Simulation summary

ordered HfSe1.4Te0.6 [Cm], neutral Te_i, 30-atom cell, from the pure elements by vdW-DF-cx (remark: doubtful: it includes the strain energy of another functional's geometry) => formation energy 2.29 eV
Ga3SiCN3 [Pm], neutral Si interstitial, 32-atom cell, from the pure elements by PET-OMat-S+D3(BJ) (machine-learned potential) => formation energy 7.84 eV